DFT results

interstitial O near the interface of amorphous ZrO2 on amorphous Al2O3, 1.2 Å into the amorphous Al2O3 from interface 2, bonded to 1 Al + 1 O + 1 Zr at charge 0, bonded to 2 Al + 1 Zr at charge -2; DFT-HSE06 (remark: one site in one model; a metastable level; the defect moves or rebonds away from this site; not converged with the cell's size; its depth differs with its charge; this method missed its lab check); -1/-2 CTL referenced to the VBM of amorphous ZrO2 1.73 eV; trap depth below the conduction band of amorphous ZrO2, -1/-2 transition 3.34 eV; -1/-2 CTL referenced to the VBM of amorphous Al2O3 1.37 eV; trap depth below the conduction band of amorphous Al2O3, -1/-2 transition 4.07 eV